Simulation summary

Q: What does r²SCAN give for a Ga atom (bonded to 4 O; 3.91 Å from the defect) at an O vacancy (charge +2; the missing O was bonded to 2 In and 1 Ga; nearest metals Ga at 2.1 Å, In at 2.4 Å, In at 2.8 Å, Ga at 3.5 Å and In at 3.8 Å) in amorphous InGaZnO4 (cooled at 270 K/ps) (remark: such values missed their lab check; a learned potential made the glass; includes a lasting rearrangement of the glass)?
A: The ⁷¹Ga NMR quadrupolar coupling parameter C_Q is 22.2 MHz and the electric field gradient asymmetry parameter is 0.66.